{"compound": "In4Sb3P", "space_group": "No. 8", "method": "optB86b-vdW", "theoretical bandgap energy [eV]": 0.00}
{"compound": "TaTiNbAu", "space_group": "No. 99", "system": "fixed HfTiNbAu cell", "method": "r²SCAN+SOC", "theoretical bandgap energy [eV]": 0.00}
{"compound": "hexagonal molybdenum(IV) telluride", "system": "uniaxial [1-100] strain of -1%", "method": "r²SCAN0", "theoretical bandgap energy [eV]": 1.91, "expt.": "unstrained MoTe2 (P63/mmc): band gap = 1.0 eV (indirect, bulk)"}
{"compound": "GaAl2As3", "space_group": "I-4m2", "method": "HSE06", "theoretical bandgap energy [eV]": 2.08}